- InCaSr2N3 in P4/mmm, no. 123: SevenNet-l3i5 (machine-learned potential) Voigt–Reuss–Hill shear modulus 25.22 GPa, Young's modulus (Voigt–Reuss–Hill average) 65.77 GPa, C11 98.70 GPa, C12 28.32 GPa, C13 48.00 GPa, C33 61.95 GPa
- RhNi3Mn2Sc2 in Fmmm, no. 69: SevenNet-l3i5 (machine-learned potential) lowest ω_opt(Γ) (< 0 if imaginary) -93.18 cm⁻¹